{"compound": "O6RuTeTl", "space_group": "P312", "system": "neutral O self-interstitial (O_i), 27-site supercell, all Δμ = 0 relative to the elemental phases", "method": "HSE06", "remark": "doubtful: it includes the strain energy of another functional's geometry", "defect formation energy [eV]": 2.9}